Calculated properties

Compound	Space group	Theory	Result
Br5MnRbSr	C2/c, no. 15	r2SCAN+U+rVV10	hole mass (at 7° from the normal to the bc plane) 1.8 m_e; hole mass (at 7° from c) 3.3 m_e; hole mass (along b) 4.0 m_e
CaMn2O6Sr	I-42m, no. 121	r2SCAN+U	hole mass (in the ab plane) 2.9 m_e; hole mass (along c) 1.0 m_e
RbNi2S3	R-3m	DFT-r2SCAN	hole mass (in the ab plane) 7.7 m_e; hole mass (along c) 21 m_e
PbScInCl6	P312	r2SCAN+rVV10	hole mass (in the ab plane) 1.5 m_e; hole mass (along c) 6.2 m_e
CoO4P	Cmcm, no. 63	r2SCAN+U	hole mass (along a) 1.1 m_e; hole mass (along b) 1.3 m_e; hole mass (along c) 1.6 m_e
C12H13ClN2O4	P21	r2SCAN+rVV10	hole mass (at 3° from a) 1.3 m_e; hole mass (at 3° from the normal to the ab plane) 11 m_e
C15H11FO	Cc, no. 9	r2SCAN+rVV10	hole mass (along c) 5.1 m_e; hole mass (along b) 23 m_e
AcFeHfO5	C2/c, no. 15	r2SCAN+U	hole mass (along [101]) 2.0 m_e; hole mass (at 5° from [10−1]) 7.9 m_e; hole mass (along b) 43 m_e
VMoO5	Cm	r2SCAN+U+rVV10	hole mass (along b) 1.7 m_e; hole mass (normal to the bc plane) 2.4 m_e; hole mass (along c) 19 m_e
Ga3RbS5	P21/c, no. 14	r2SCAN+rVV10	hole mass (at 5° from a) 1.6 m_e; hole mass (along b) 2.4 m_e; hole mass (at 5° from the normal to the ab plane) 8.8 m_e
AgF6KSe	P312, no. 149	DFT-r2SCAN	hole mass (in the ab plane) 30 m_e
F6LaPd	P-1, no. 2	DFT-r2SCAN	hole mass (at 9° from [110]) 13 m_e; hole mass (at 16° from [1−11]) 24 m_e
rutile HfO2	-	DFT-r2SCAN	hole mass (in the ab plane) 2.0 m_e; hole mass (along c) 2.2 m_e
LiTlPtO4	Imma	DFT-r2SCAN	hole mass (along b) 1.0 m_e; hole mass (along c) 1.5 m_e; hole mass (along a) 4.4 m_e
Al2B2Na2O7	P-31c, no. 163	DFT-r2SCAN	hole mass (in the ab plane) 21 m_e; hole mass (along c) 4.1 m_e
C9H10O4	P21	r2SCAN+rVV10	hole mass (along b) 37 m_e; hole mass (at 4° from c) 46 m_e
Li6Hf2ZrN6	P-31m	DFT-r2SCAN	hole mass (in the ab plane) 0.44 m_e; hole mass (along c) 3.2 m_e
BCdF5	C2/c, no. 15	DFT-r2SCAN	hole mass (along c) 1.1 m_e; hole mass (normal to the bc plane) 1.6 m_e; hole mass (along b) 13 m_e
Cl6Na2V	P21/c, no. 14	r2SCAN+U	hole mass (at 4° from a) 4.3 m_e; hole mass (along b) 8.9 m_e; hole mass (at 4° from the normal to the ab plane) 27 m_e
PNH2F2	P21/c	r2SCAN+rVV10	hole mass (at 2° from a) 1.3 m_e; hole mass (along b) 2.8 m_e; hole mass (at 2° from the normal to the ab plane) 5.5 m_e
Ba3SrBe2O6	P-3m1	DFT-r2SCAN	hole mass (in the ab plane) 1.2 m_e; hole mass (along c) 21 m_e
Ag3SbBr2Cl6	C2/m	r2SCAN+rVV10	hole mass (along b) 1.1 m_e; hole mass (at 16° from the normal to the bc plane) 1.2 m_e; hole mass (at 16° from c) 4.9 m_e
CaGa2P2	R-3m	DFT-r2SCAN	hole mass (in the ab plane) 0.37 m_e; hole mass (along c) 0.092 m_e
beta-Cl4Re	P2/c, no. 13	r2SCAN+rVV10	hole mass (along b) 8.2 m_e; hole mass (along c) 9.1 m_e; hole mass (normal to the bc plane) 33 m_e